{"formula": "In3AlO6", "sg": "No. 148", "xc": "HSE06", "theoretical band-gap energy [eV]": 3.38}